Calculated properties

Calculations on random substitution of aluminum by phosphorus in NiAl (nickel monoaluminide) (Pm-3m, no. 221) (2.8 defects per 100 lattice sites, i.e. 6% of the Al sublattice, static lattice, directionally averaged) with PBEsol + Kubo-Greenwood yield a ρ_0 of 7.2 micro-ohm cm and a residual resistivity per unit defect concentration of 2.5 μΩ cm per % of sites.
With r2SCAN molecular dynamics, we obtain for the recoil ejection of SiBr from the surface of Si(111) with one Si-H bond per outermost atom, of which 5.2 per nm² are converted to Si-Br (kick along the outward normal to the group SiBr as a whole, which has 3 Si-Si bonds to the surface and whose Si lies 2.23 Å below the highest atom, 1.15 nm² cell at 0 K, one trajectory after a recoil of 16.42 eV, the departing fragment being the kicked atoms with any ligands that hung on them, less any that have broken away) an E_⊥ of the departing fragment at 82.49 fs of 6.60 eV and an E_⊥ of the departing fragment at 95.69 fs of 6.01 eV.
With PW6B95-D3(BJ)//ωB97X-D3(BJ), we obtain for the oxidative addition Cu(acac)(g) + CH3OH(g) → CuH(CH3O)(acac)(g) (acac: acetylacetonate) (remark: the same calculation in ωB97M-V missed its lab check on activation energies; the saddle lies below the product) a singlet TS enthalpy relative to isolated reactants (T = 298 K) of 104.9 kJ/mol.
Calculations on the reaction Si-O + NH3 → Si-NH2 + H-O of one molecule with one Si-O bond in non-crystalline La2Si2O7 (one reaction site chosen for a low transition state: 1.62 Å bond, attacked Si 4-fold coordinated by O, leaving O linked to 1 Si and 2 La, making angles of 85° and 125° with the bond) with PBE0-D3(BJ) on r2SCAN+rVV10 geometries (remark: the same calculation in r2SCAN+rVV10 missed its lab check on reaction energies; a learned potential made the glass; other bonds change too; the search is unsure in glasses with a metal) yield a ΔE_rxn (vs. free molecule + empty glass, negative = favourable) of -0.02 eV.
With ωB97M-V//ωB97X-D3(BJ), we obtain for the initial complex of Hf(CH3O)(CH3)3 with Al(CH3)3 on the gas-phase ligand-exchange pathway to Hf(CH3)4 + Al(CH3O)(CH3)2 (singlet state) (remark: not checked against measurements) a ΔH(298 K) relative to separated reactants of -78.3 kJ/mol.
With optB88-vdW//rev-vdW-DF2, we obtain for SiH3CH3* dissociation to SiH2CH3* + H* on the (111) face of Si-terminated NiSi2 carrying 5.2 CH3 per nm² (slab area 1.15 × 10⁻¹⁴ cm² per cell) (remark: the same calculation in rev-vdW-DF2 missed its lab check on clean surfaces' barriers) an E_a from the adsorbed reactant of 0.97 eV, an E_a of the reverse step, with the products adsorbed apart as the reference of 1.39 eV, a transition-state energy referenced to the vapor-phase reactant of 0.60 eV and a change in transition-state energy from the clean surface, with both energies relative to the gas of 0.13 eV.
Calculations on gaseous Nb(NEt2) (name: (diethylamido)niobium) with binary-encounter-Bethe (BEB) theory on G0W0 levels//ωB97X-D3(BJ) (remark: not checked against measurements) yield a total ionization cross section at an incident electron energy of 8 eV of 1.25 Å², a total ionization cross section at an incident electron energy of 10 eV of 2.93 Å², a total ionization cross section at an incident electron energy of 12 eV of 4.48 Å², a total ionization cross section at an incident electron energy of 15 eV of 7.19 Å², a total ionization cross section at an incident electron energy of 20 eV of 11.8 Å² and a total ionization cross section at an incident electron energy of 30 eV of 17.9 Å².
Calculations on the Cl–N complex (Cl(O)–N(O)) in monoclinic zirconia (P2_1/c, no. 14) (q = +3, S = 1/2, 3-fold and 3-fold coordinated O sites with mean Zr–O distances of 2.09 and 2.09 Å, approximate C1 symmetry) with PBEsol on HSE06 geometries yield a total spin-up minus spin-down population of the Cl atoms of 0.01 electrons, a total spin-up minus spin-down population of the N atoms of 0.69 electrons, a total spin-up minus spin-down population of the O atoms of 0.28 electrons and a total spin-up minus spin-down population of the Zr atoms of 0.03 electrons.
With HSE06 ΔSCF on r2SCAN geometries, we obtain for an O atom (of a hydroxyl; neighbours Ga at 1.92 Å (which has 5 O), Ga at 1.96 Å (3 O); H at 0.976 Å; 0.98 Å from the defect) at interstitial H (charge -1; as a hydroxyl; nearest metals Ga at 2.4 Å, Ga at 2.5 Å, Ga at 2.7 Å, Ga at 2.9 Å and Ga at 3.2 Å) in amorphous Ga2O3 (a-Ga2O3) (remark: a learned potential made the glass; metals trap two of the electrons; includes a lasting rearrangement of the glass; without the cell's charged background, about 0.2 eV higher per unit of positive charge) an oxygen 1s core-level binding energy minus its mean value in the film without defects of 1.06 eV.
With DFT (PBEsol), we obtain for Cr on Nb's site next to a vacancy of Nb in Nb (Im-3m) (in the lowest form on its migration path) a local magnetic moment on the solute atom of 0.0 μB and a total magnetization change on defect formation of 0.0 μB.
With PBE0-D3(BJ)//ωB97X-D3(BJ), we obtain for the homogeneous gas-phase protolytic reaction between SiHCl2OH and H2O producing SiHCl(OH)2 and HCl (remark: the same calculation in ωB97M-V missed its lab check on activation energies; part of the path wasn't followed, so the barrier may be higher) a singlet TS enthalpy relative to isolated reactants (T = 298 K) of 47.2 kJ/mol.
Calculations on adsorbed H atom on I-precovered Mo(321), I precoverage 5.4 × 10¹⁴ cm⁻² (slab area 1.11 × 10⁻¹⁴ cm² per cell) with r2SCAN+rVV10//rev-vdW-DF2 (remark: the same calculation in rev-vdW-DF2 missed its lab check on clean surfaces) yield a formation energy referenced to gas-phase H2 of -0.65 eV and a ΔΔE_ads vs. clean surface (positive = weaker binding) of 0.25 eV.
Calculations on the gas-phase abstraction Ti(CH3)Cl3 + CH3 → Ti(CH3)Cl2 + CH3Cl with r2SCAN-D4//ωB97X-D3(BJ) (remark: the same calculation in ωB97M-V missed its lab check on activation energies; the saddle lies below the separated products) yield a ΔH‡ (298 K, doublet path, vs. separated reactants) of 45.0 kJ/mol.
With RPBE//r2SCAN+rVV10, we obtain for the reaction O-H* + Al(OMe)3 → O-Al(OMe)2* + MeOH (first ligand exchange) on α-cristobalite SiO2(101) with a single-silanol density of 4.9 nm⁻² (simulation box cross-sectional area: 1.63 nm2) (remark: r2SCAN+rVV10 missed its lab check on barriers) a ΔE‡ relative to the adsorbed reactants of 0.21 eV, a relative energy of the TS (separated reactants = 0) of -0.59 eV, a ΔE‡_rev (adsorbed products → TS) of 0.90 eV and an overall energy barrier including desorption (largest rise from any state to a subsequent one) of 0.61 eV.
With hybrid DFT (HSE06), we obtain for F on O's site next to F on O's site in HfZrO4 (Pc) (polar orthorhombic phase, Hf and Zr in alternate (001) planes, charge -1, spin 1/2, on the O site with 1 Hf and 2 Zr at a mean 2.11 Å and the O site with 1 Hf and 2 Zr at a mean 2.11 Å, about C1 symmetry, nucleus: Zr with 5 O at 2.17 to 2.80 Å and 2 F at 2.20 to 2.32 Å, with the most spin) (remark: not checked against measurements; this charge is never the stable one) a ⁹¹Zr quadrupole coupling constant C_Q of -16.5 MHz and a η_Q of 0.83.
Calculations on an O atom (bonded to 2 Ga; 2.88 Å from the defect) at an O vacancy holding one H (charge +1; as H on metal; the missing O was bonded to 2 In, 1 Ga and 1 Zn; nearest metals Ga at 2.1 Å, In at 2.2 Å, Zn at 2.3 Å, In at 2.9 Å and Ga at 3.5 Å) in amorphous 2:3:1 indium-gallium-zinc oxide with DFT (r2SCAN) (remark: not checked against measurements; a learned potential made the glass; without the cell's charged background, about 0.2 eV higher per unit of positive charge; with the core hole its sign may differ) yield an initial-state O 1s core-level shift (CLS) from the mean O binding energy in the defect-free film of -0.69 eV and an O 1s binding energy shift in the initial-state approximation, relative to the same atom without the defect of -0.06 eV.
With ωB97M-V/SMD//B3LYP-D4, we obtain for the aqueous cleavage of the Ge-O bond of Ge(OGeH3)2(OH)-OGeH3 (a cluster model of GeO2) by acid hydrolysis with H3O⁺ (3 further explicit waters, etchant at 1 mol/L, associative path) (remark: this method missed its lab check; in ωB97M-V/SMD it lies below a neighboring minimum, so is no barrier from that side; probably too high, as the hydronium must stay beside the bond) a TS2 free energy referenced to the free reactants (H-transfer step, T = 25 °C) of 44.7 kJ/mol.
Calculations on the reaction SiH4(g) → SiH3* + H* (dissociative adsorption) at the two atoms of one dimer (bare As and bare As) on clean AlAs(001)-c(4×4)β surface (middle dimer of its block, 1.28 nm² cell) with HSE06-D3(BJ)//r2SCAN+rVV10 (remark: not checked against measurements; other bonds change too) yield an E_rxn of the product vs. separated reactants of 0.48 eV.
Calculations on the reaction AsH2* → AsH* + H* (decomposition of an adsorbed fragment; the group's H moves to a surface As atom that is three or more bonds from its site) at two bonded surface atoms (In-AsH2 and As-H) on otherwise clean InAs(110) surface (slab model with a 1.57 nm² lateral cell) with r2SCAN+rVV10 (remark: not checked against measurements; the surface rearranged as it relaxed) yield a reaction energy of 0.88 eV and a reaction energy to the product, at the best site found of 1.39 eV.
Calculations on AlSb:Mg (F-43m, [Mg] = 1.1×10²¹ cm⁻³, 6.25% of the Al sublattice) (periodic dopant array, charge state q = 0, cell fixed to the undoped r2SCAN+rVV10 lattice, no SOC) with TASK on r2SCAN geometries (remark: the same calculation in HSE06 missed its lab check) yield a computed change in E_g with doping (host-like valence edge to host-like conduction edge) of -0.016 eV.
With HSE06 ΔSCF on r2SCAN+rVV10 geometries, we obtain for a surface Ti atom (bonded to 5 O, and to O of the adsorbate; 0.8 Å below the adsorbate-free surface's top heavy atom) beside intact adsorbed O3 on clean anatase TiO2(101) (at a coverage of 0.86/nm²) (remark: less sure for a transition metal in a compound) a ΔBE(Ti 2p3/2) vs. the substrate peak of -0.06 eV.
Calculations on the etch step H(g) → H (on the site's neighbour Ge), with the surface's Si-Ge parted (the first reaction of H• near the Si-Ge back bond of (*Ge)2SiCl2; once the site has reacted with 1 Cl2) on Cl-terminated Si0.5Ge0.5(100)-(2×1) with one Cl per dimer atom (near the site: one Ge that starts bonded to Si at 2.37, Si at 2.39, Si at 2.42 and Ge at 2.47 Å, 1.22 nm² cell) with HSE06-D3(BJ)//r2SCAN+rVV10 with a ωB97M-V cluster correction (remark: not checked against measurements; includes the strain of a crowded layer; one random arrangement of the alloy) yield an E_ads = E(surface + reactant) − E(surface) − E(reactant) of 0.00 eV and a product energy minus the sum of the isolated reactant energies of -1.03 eV.
Calculations on interstitial hydrogen near the SiO2-on-Si0.75Ge0.25(110) interface, Si0.75Ge0.25 strained to Si (host a-SiO2, depth from interface 1: 0.4 Å, bonded neighbors: 1 Si at q = +1, 1 Si at q = -1) with HISS (remark: one site in one model; its rebonding leaves an atom further out short of a bond; the same calculation in HSE06 missed its lab check) yield a U_eff = E(q+1) + E(q−1) − 2E(q) at q = 0 of -1.07 eV.
With PBEsol ΔSCF on r2SCAN+rVV10 geometries, we obtain for a Ti atom (in C9H21O3Ti; bonded to 3 O, and to O of the surface) of the adsorbed product of the step O-H* + Ti(OiPr)4 → O-Ti(OiPr)3* + iPrOH on (OH + H)/Ge(100)-(2×1) (one pair per dimer, all OH on one side of the row) (at a coverage of 0.78/nm²) (remark: not checked against measurements; the product may have lower forms; less sure, as electrons probably drifted into a level that the hole pulls down; less sure for a transition metal in a compound) a core-level Ti 2p3/2 binding-energy shift (relative to Ti bonded to 4 O in gaseous Ti(OiPr)4) of -0.80 eV.